rev-vdW-DF2//r2SCAN+rVV10 run on F-terminated Si(111) with one F per top-layer Si atom, etch step F2(g) → F (on a further Si) + F (on its neighbour Si and a further Si), with the surface's Si-Si parted (the first reaction of F2 near the Si-Si back bond of (*Si)2SiF2; once the site has reacted with 1 F2), 1.15 nm² slab cell (remark: not checked against measurements; an adsorbed atom starts beneath the surface) finished: adsorption energy before reaction (negative if bound) = -0.08 eV, ΔE from the separated reactants to the product = -5.34 eV